rVV10 predicts that Zr3SSeTe4 [P3m1] (+2% biaxial strain in the (0001) plane) (remark: without LO-TO splitting) has an ω_max(Γ) of 256 cm⁻¹.
r2SCAN gives GaMnSi [I4/mmm] a formation energy of -0.12 eV atom⁻¹.
PET-OMat-S (machine-learned potential) gives LaNiSn [P63/mmc] a bulk modulus B0 of 63 GPa.
LDA predicts that PtCu2Ni [P4/mmm] (on the lattice of NiCu2In) has a DOS near EF (about ±0.2 eV) of 1.292 states/eV per atom, a mean Fermi velocity ⟨vF⟩ of 2.654 10⁵ m/s and a largest atomic spin magnetic moment of 0.000 μ_B.
PBEsol+DMFT gives NiRh3La2 [R-3m] a largest long-lived d-shell local moment in the paramagnetic state of 0.111 μ_B, a largest instantaneous d-electron local moment of 1.222 μ_B and a quasiparticle mass renormalisation of 1.260.
r2SCAN gives HfZrTaNb5S12 [P1] a conduction-band effective mass of 0.52 m_0.
PET-OMAD-S (machine-learned potential) predicts that Ti6Al2As [P-62m] has an elastic stiffness c44 of 74.61 GPa, a VRH Poisson's ratio of 0.283, a polycrystalline longitudinal elastic wave velocity vl of 6.388 km s⁻¹, a polycrystalline shear wave velocity of 3.516 km s⁻¹ and a Debye temperature ΘD from the average sound velocity of 460.4 K.
PBEsol gives BSi2As [I-42d] (+1.5% biaxial strain in the (001) plane, other dimensions held) an energy relative to the unstrained structure of 5.582 meV per atom and a mean in-plane normal stress in the tension-positive convention of 3.768 GPa.
HSE06 predicts that cubic zinc sulfide (+1% biaxial strain in the (111) plane) has a computed direct band gap of 3.267 eV. In experiments on unstrained ZnS (cubic, F-43m), the band gap is 3.67 eV (298 K).
HSE12s gives AlGa2In3P6 [P3m1] a computed Eg of 1.42 eV.
SevenNet-l3i5 (machine-learned potential) gives GaIn4N5 [I4/m] an atomic volume of 12.4 Å³ per atom.
SevenNet-0 (machine-learned potential) gives V2GaC [P63/mmc] (+3% biaxial strain in the (0001) plane) (remark: without LO-TO splitting) an ω_max(Γ) of 526 cm⁻¹.